First-principles data

CuNiPd₄Sn₂ (Pmmm)
functional: r²SCAN
lattice parameter along the a axis: 3.894 Å
unit-cell edge length b: 4.029 Å
cell length c: 7.703 Å

Al₂PSb (R3m), (112̄0) surface plane, 10.3 Å thick film
functional: PBEsol
specific surface energy: 0.61 J m⁻²

AgAsSe₄Tl₂ (P1), neutral As_Se defect (site 3 of 4), 32-atom host supercell
functional: WC
remark: doubtful: the moment doesn't fit the electron count, so bands are partly filled on this k-mesh
net spin magnetisation per cell: 0.830 Bohr magnetons
maximum atom-resolved spin moment: 0.106 Bohr magnetons

CuF₆MgNa (P312), neutral Hᵢ defect, 27-atom host supercell
functional: MVS
net spin magnetisation per cell: 5 Bohr magnetons
maximum atom-resolved spin moment: 1.164 Bohr magnetons

CaH₄Pt, slab cut parallel to the (001) plane, slab thickness of about 10 Å, indexed in the ordered cell, H atoms nearest the surface replaced with F
functional: TM
CBM depth below vacuum: 3.12 eV

RhS₃Sb (P2₁/m), two-dimensional crystal, number of layers: 1
functional: HISS
calculated energy gap: 1.44 eV

CoHfIn₅ (P4/mmm), neutral Hf_Co defect, 28-atom host supercell
functional: HISS
density of states within about 0.4 eV of the Fermi energy: 0.374 states/eV per atom

δ-Sb₂Te, Se_Te defect (3-fold site), 16.7% Se-doped
functional: HSE03
remark: doubtful
density of states within about 0.4 eV of the Fermi energy: 0.127 states/eV per atom

Cl₄Cs₂O₂Ru (I4/mmm)
functional: HSE06
enthalpy of formation: -1.30 eV/atom

In₃S₂Se₂ (R3m), P_S defect (site 1 of 2), 1 of 8 replaced
functional: SG4
density of states within about 0.4 eV of the Fermi energy: 0.205 states/eV per atom

Br₅CsMgRb₂ (Immm), (100) surface plane, 5.2 Å thick film
functional: LDA
remark: doubtful: it includes the strain energy of another functional's geometry
specific surface energy: 0.17 J m⁻²

CoScSi₂Ti (C2/m), neutral Sc_Ti defect, 30-atom cell, μi = μi(pure element)
functional: vdW-DF3-opt2
remark: doubtful: it includes the strain energy of another functional's geometry
formation energy: -0.18 eV

Mo₂NbSe₄Te₂, neutral Te_Se defect (next to 2 Mo and 1 Nb) in a sheet, 27-atom host supercell
functional: r2SCAN+SOC
remark: doubtful
vacuum work function: 5.23 eV

Ca₂Rh (I4/mcm)
functional: TM
remark: doubtful: it includes the strain energy of another functional's geometry
enthalpy of formation: -0.21 eV/atom

Al₂Ni₂PtRu (P4mm), (110) surface plane, 9.9 Å thick film
functional: optB86b-vdW
vacuum work function: 5.06 eV

AuO₆Sc₃ (P1̄), neutral Au_Sc defect (6-fold site), 30-atom host supercell
functional: PBEsol
calculated E_gap (HOMO-LUMO): 1.234 eV

CdSe (P4₂/mnm), (001) surface plane, 10.8 Å thick film
functional: HSEsol
CBM depth below vacuum: 4.18 eV
experiment: CdSe (wurtzite, P63mc): electron affinity = 4.95 eV (300 K)

Cu₄Ge₂Ti₃ (P6̄2m), (101̄0) surface plane, 15.9 Å thick film
functional: HISS
density of states within about 0.2 eV of the Fermi energy: 0.345 states/eV per atom

Au3Sn2Sb2 (C2/m), (110) surface, 12.1 Å film
functional: vdW-DF3-opt1
vacuum work function: 4.66 eV

InAl3As2P2 (Pmm2)
functional: PET-OMat-S (machine-learned potential)
Hill-averaged shear modulus GH: 38.70 GPa
polycrystalline Young's modulus (Hill): 97.75 GPa
alloy formation enthalpy from the Pmm2 parent compounds InAl₃As₄ and InAl₃P₄: 8.000 meV/atom
Poisson's ratio (Voigt–Reuss–Hill average): 0.263
Vickers hardness (empirical model): 5.844 GPa
longitudinal sound velocity vl (polycrystalline): 5.771 km s⁻¹

Ga₂PdSr (R3̄m), (101̄0) surface plane, 9.9 Å thick film
functional: PBEsol
vacuum work function: 3.26 eV

B₂Ir₅Mg₂Zn (P4/mbm), neutral Ir_Zn defect, 40-atom cell, μi = μi(pure element)
functional: HSE06
remark: doubtful: it includes the strain energy of another functional's geometry
formation energy: 1.52 eV

Hf₃Si₂ (P4/mbm), (101) surface plane, 4.8 Å thick film
functional: PBEsol
specific surface energy: 2.54 J m⁻²

AsHgSb (P3m1)
functional: PBEsol
remark: doubtful
density of states within about 0.4 eV of the Fermi energy: 0.317 states/eV per atom